Computed values

RhTeBr (space group P3m1, trigonal), nanosheet, 2 layers by HISS (remark: doubtful) → EA 3.86 eV
HgAg2SiS3Se (space group Cm, monoclinic), (010) surface, 11.8 Å film by SCAN+rVV10 → EA 4.95 eV